First-principles data

We ran PBEsol on HSE06 geometries on a missing Ga atom paired with a F interstitial in gallium mononitride (charge -1, spin 1/2, about C1 symmetry, nucleus: Ga with 4 N at 1.92 to 1.96 Å, 1.92 Å from the atom with the most spin) and found that its quadrupole coupling eQVzz/h of ⁶⁹Ga is 11.1 MHz and its net spin on the atom (in its Voronoi cell) is -0.002 electrons.

When interstitial O in indium gallium zinc oxide (space group P2/m, No. 10) (Ga and Zn ordered in rows, charge -1, spin 1/2, about Cs symmetry, nucleus: Ga with 5 O at 1.82 to 2.09 Å, 3.35 Å from the atom with the most spin) is calculated with hybrid DFT (HSE06) (remark: this charge is never the stable one; the state is in doubt), the quadrupole coupling eQVzz/h of ⁶⁹Ga is 16.6 MHz, the field-gradient asymmetry η is 0.50, the net spin on the atom (in its Voronoi cell) is -0.003 electrons, the net s spin on the atom (in its PAW sphere) is -0.003 electrons, the net p spin on the atom (in its PAW sphere) is -0.003 electrons and the net d spin on the atom (in its PAW sphere) is 0.003 electrons.

We ran DD-PBE0 on HSE06 geometries on a N substitutional on O paired with a missing O atom in monoclinic gallia (charge +2, spin 1/2, on the O site with 4 Ga at a mean 2.01 Å and the O site with 3 Ga at a mean 1.87 Å, about C1 symmetry, nucleus: Ga with 4 O at 1.85 to 2.08 Å and 1 N at 1.93 Å, 1.93 Å from the atom with the most spin) and found that its quadrupole coupling eQVzz/h of ⁶⁹Ga is 29.2 MHz and its net spin on the atom (in its Voronoi cell) is -0.003 electrons.